adsorbate-free Cu(111), Cl atom (in Cl2MoO; bonded to Mo, and to Cu of the surface; one of 2 alike) of the adsorbed product of the step MoO2Cl2 → MoOCl2* + O*, surface coverage 1.14 nm⁻² | RPBE ΔSCF on r2SCAN+rVV10 geometries (remark: not checked against measurements; not fully relaxed in its magnetic state; the product may have lower forms) | ΔBE(Cl 2p3/2) vs. Cl bonded to Mo in MoO2Cl2(g) (adsorbate-free surface work function Φ added): -2.99 eV